Within r2SCAN, the 99Ru Mössbauer spectrum of rhombohedral RuRb2Te3O12 (R-3m, No. 166) is found to have a Ru isomer shift relative to Ru metal of -0.22 mm/s, a quadrupolar coupling constant at the Ru nucleus of -1.19 mm/s, an electric field gradient (EFG) Vzz at ruthenium nuclei of -15.3 ×10²¹ V/m² and an asymmetry parameter η of the Ru EFG tensor of 0.00.
Within r2SCAN, tetragonal SrLaB12 (strontium lanthanum boride) (P4/mmm, No. 123) is found to have an unscreened plasma frequency of 4.02 eV, an rms Fermi velocity ⟨v_F²⟩^(1/2) of 9.03 ×10⁵ m/s, a resistivity–mean free path product (ρλ) of 27.8 ×10⁻¹⁶ Ω m², a lowest plasma frequency ωp of 3.69 eV, a maximum Drude plasma frequency of 4.17 eV and a resistivity scaling figure of merit ρλ for the best axis of 25.8 ×10⁻¹⁶ Ω m².
monoclinic TaGaOBr4 (C2, No. 5) was studied in r²SCAN+rVV10, where its absolute value of the nuclear quadrupole coupling constant of tantalum equals 4941 MHz, its highest Ta NQR frequency equals 1059 MHz, its electric field gradient (EFG) Vzz at oxygen nuclei equals -1.20 ×10²¹ V/m², its asymmetry parameter η of the O EFG tensor equals 0.07, its absolute value of the nuclear quadrupole coupling constant of oxygen equals 0.745 MHz and its highest O NQR frequency equals 0.223 MHz.
Mn3CrS8 (R-3m) was studied in r²SCAN+rVV10, where its rigidity modulus equals 18.5 GPa, its modulus of elasticity equals 47.4 GPa, its Poisson's coefficient ν equals 0.28, its mass per unit volume equals 3.58 g/cm³, its bulk modulus equals 27.8 GPa and its universal anisotropy factor AU equals 5.4.
orthorhombic Li5ScCl8 (lithium scandium chloride) (Cmmm, No. 65) was studied in r2SCAN, where its energy above the convex hull equals 3 meV atom⁻¹, its cohesive energy per atom equals 3.77 eV atom⁻¹ and its mass per unit volume equals 2.19 g/cm³.
Within r2SCAN, orthorhombic Sr-Ca-Ga compound SrCaGa (Pnma, No. 62) is found to have an absolute value of the nuclear quadrupole coupling constant of calcium of 0.346 MHz, a highest Ca NQR frequency of 0.070 MHz, an electric field gradient (EFG) Vzz at gallium nuclei of -2.51 ×10²¹ V/m², an asymmetry parameter η of the Ga EFG tensor of 0.12, an absolute value of the nuclear quadrupole coupling constant of gallium of 10.4 MHz and a highest Ga NQR frequency of 5.19 MHz.
monoclinic K14In4O13 (potassium indium oxide) (P21/c, No. 14) was studied in r2SCAN, where its hole effective mass along the c axis equals 14 mₑ and its hole effective mass perpendicular to the bc plane equals 21 mₑ.
Within r²SCAN+rVV10, rhombohedral Sr-Mg-Ir compound Sr2MgIr (R3m, No. 160) is found to have an Ir 5d electron count per atom (filled states) of 8.9 and an iridium 5d band centre (filled states only, Fermi level at zero) of -1.83 eV.
Within r2SCAN, tetragonal Y-Ta-Co compound YTaCo (P4/nmm, No. 129) is found to have an electric field gradient (EFG) Vzz at cobalt nuclei of -3.44 ×10²¹ V/m², an asymmetry parameter η of the Co EFG tensor of 0.00, an absolute value of the nuclear quadrupole coupling constant of cobalt of 34.9 MHz and a highest Co NQR frequency of 7.49 MHz.
Ba8P5 (C2/m) was studied in r²SCAN+rVV10, where its Ba 5p electron count per atom (filled states) equals 6.0, its barium 5p band centre (filled states only, Fermi level at zero) equals -13.70 eV, its P 3p electron count per atom (filled states) equals 4.9 and its phosphorus 3p band centre (filled states only, Fermi level at zero) equals -1.39 eV.
monoclinic LiPuBr5 (lithium plutonium bromide) (C2/c, No. 15) was studied in r²SCAN+U, where its volume per atom equals 36 Å³ per atom.
cubic Ta-Co-Rh-Ga compound TaCoRhGa (F-43m, No. 216) was studied in r2SCAN, where its partial DOS of Ta 5d states at EF per eV and Ta atom equals 0.27, its partial DOS of Co 3d states at EF per eV and Co atom equals 0.10, its partial DOS of Rh 4d states at EF per eV and Rh atom equals 0.11, its partial DOS of Ga 4s states at EF per eV and Ga atom equals 0.003 and its partial DOS of Ga 4p states at EF per eV and Ga atom equals 0.057.